DFT results

Tl-doped 4H-SiC (P6₃mc, 1.56% of C sites substituted, 7.6×10²⁰ cm⁻³) (ordered neutral h-site dopants, 4 Si neighbors, undoped-host lattice (r2SCAN), site sym. 3m, w/o SOC) was studied in TASK on r2SCAN geometries (remark: not checked against measurements; another form is close in energy, and other methods may prefer it), where its Tl character of the CBM equals 2.9 % and its exchange splitting of the conduction band minimum (minority minus majority spin) equals 0.014 eV.